Crystal  Space group  Functional  Remark  Highest optical phonon frequency at Γ [cm^-1]
Sc2RuCo  P4/mmm  PET-OMat-S (machine-learned potential)  without LO-TO splitting  299